Simulation summary

| crystal | system | theory | remark | result |
|---|---|---|---|---|
| dimerized Si(100)-(2×1) with one terminal Si-F bond per dimer atom | etch step (*O)(*Si)(*SiF)SiF + HF(g) → (*O)(*SiF)SiF2 + *SiH (HF breaking the Si-Si back bond; O inserted in one of its back bonds), 1.18 nm² slab model | r2SCAN+rVV10 | - | length of the new silicon–fluorine bond in the reaction product 1.58 angstrom; length of the new silicon–hydrogen bond in the reaction product 1.47 angstrom |
| a-Si3N4 surface model with 4.3 NH2 sites and 4.3 NH sites per nm² | etch step (*N)2SiF2 + HF(g) → (*N)SiF3 + *NH (HF breaking the Si-N back bond; once the site has reacted with 1 HF), Si site with initial bond lengths Si-F 1.59, 1.61 Å and Si-N 1.73, 1.75 Å, breaking the 1.73 Å bond, 1.16 nm² cell | r2SCAN+rVV10 | its edge-sharing tetrahedra may be unusually reactive; one patch of a glass that a learned potential made; one site of one small amorphous model; the surface is metastable, as it has a lower form | length of the new silicon–fluorine bond in the reaction product 1.59 angstrom; length of the new nitrogen–hydrogen bond in the reaction product 1.02 angstrom |